Computed values

Formula, Symmetry, Case, Functional, Remark, Result, lab value
Hg₅S₂Se₂Te, "R3m, #160", -, Stillinger-Weber (force field), -, c44 17.35 GPa, -
ZrSi (zirconium monosilicide), "Pm3̄m, #221", -, rSCAN, -, electronic DOS in a window of about ±0.4 eV centered on the Fermi energy 1.213 states/eV per atom; structural energy difference relative to the Cmmm form 255.2 meV atom⁻¹, -
Ge₄C, "I4̄m2, #119", -, PBEsol, -, min. optical phonon freq. at Γ (imag. as negative) 50.76 cm-1, -
Al₂TiLa₃O₉, "P4/mmm, #123", -, PBE, -, magnetic moment per atom 0.0 μB per atom, -
SrPbRu2O6, Pmn21, -, PBEsol, doubtful: it includes the strain energy of another functional's geometry, enthalpy of formation -1.5 eV/atom, -
HgCdSeTe, "R3m, #160", at a pressure of 2 GPa, PBE, without LO-TO splitting, highest phonon wavenumber at q = 0 (without LO–TO splitting) 160 cm-1, -
TaHf₅N₆, "Amm2, #38", -, SevenNet-0 (machine-learned potential), -, Voigt–Reuss–Hill shear modulus 110.9 GPa; Young's modulus (Voigt–Reuss–Hill average) 296.1 GPa; Poisson's ratio from the Hill-averaged bulk and shear moduli 0.335; longitudinal wave velocity of the polycrystalline aggregate 5.668 km/s; v_t (polycrystal) 2.826 km/s; elastic Debye temperature θ_D 417.9 K, -
rhombohedral molybdenum disulphide, -, at a pressure of 1 GPa, HSE06@PBE, -, computed band gap E_g 1.2 eV, -
SnAuYMg, "F4̄3m, #216", -, PBE, -, density 7.762 g/cm3; mean nearest-neighbor separation 3.100 angstrom; a-axis length 7.160 angstrom; mean distance between the tin site and the 8 closest atoms 3.100 angstrom, -
PbNiCu₂S₄, "I4̄, #82", -1.6% axial strain in the [001] direction, revTPSS, -, mean atomic volume 20 Å3/atom, -
zinc-blende GaP, F-43m, +4.5% shear strain between [110] and [001], PBE+D3(BJ), -, reciprocal of the direction-averaged inverse hole effective mass 0.221 m_0; energy relative to the unstrained structure 8.340 meV atom⁻¹; shear stress component 2.913 GPa, "unstrained GaP (sphalerite, F-43m): hole mass 0.67 m_e"
ZnMgO₂, "R3̄m, #166", "(0001) plane strained biaxially by +2%, remaining dimensions unchanged", PBE, -, static dielectric constant κ 23, -